Calculated properties

Calculations on rhombohedral NaNCO (R3m) (uniaxially strained by +2.4% along [0001]) with PBE yield a cell length a of 3.652 Å, a lattice parameter c of 15.56 Å, a D_calc of 1.802 g/cc, an average nearest-neighbor distance of 1.526 Å, a shortest center-to-vertex distance in the N coordination polyhedron of 1.195 Å and a longest N–neighbour distance in the first coordination sphere of 1.195 Å. In the lab, unstrained NaNCO (F5_1 type, R3m) shows a density of 1.937 g/cm³. In the lab, unstrained NaNCO (R3m) shows a = 3.576, c = 15.1 Å.
Calculations on cubic ordered BeTe0.25Se0.75 (P-43m) with PBEsol yield a static dielectric constant ε0 of 8.1.